Calculated properties

rVV10 run on BrCoF [P21/m, no. 11], on the lattice of CoFCl finished: net spin moment = 1.00 μB/atom
r2SCAN+D3(BJ)-ATM run on Ag2GaBSSe3 [P1], +2% biaxial strain in the (001) plane finished: E_strain = 3.279 meV per atom, avg. in-plane stress (+ = tension) = 1.251 GPa